First-principles data

1. La2AgGa7 [P-4m2]: r2SCAN meta-GGA width of hyperbolic range 0.00 eV, mean interband ε2 from 800 to 2500 nm 52
2. Ti2NbGe [P4/mmm]: r2SCAN meta-GGA width of hyperbolic range 0.00 eV, mean interband ε2 from 800 to 2500 nm 39
3. In2GaBi [P2_1/m]: r2SCAN+rVV10 width of hyperbolic range 0.00 eV, mean interband ε2 from 800 to 2500 nm 74
4. La2PtGa3 [Pmm2]: r2SCAN meta-GGA width of hyperbolic range 0.00 eV, mean interband ε2 from 800 to 2500 nm 37
5. Mg2Pt3Cu [Cmmm]: r2SCAN meta-GGA width of hyperbolic range 0.00 eV, mean interband ε2 from 800 to 2500 nm 28
6. PtRh2Te6 [P-31m]: r2SCAN+rVV10 width of hyperbolic range 0.00 eV, mean interband ε2 from 800 to 2500 nm 25
7. LaMgIn [Imma]: r2SCAN meta-GGA width of hyperbolic range 0.00 eV, mean interband ε2 from 800 to 2500 nm 41
8. Sr3FeGe2O9 [P-3m1]: r2SCAN+U width of hyperbolic range 0.06 eV, mean interband ε2 from 800 to 2500 nm 5.9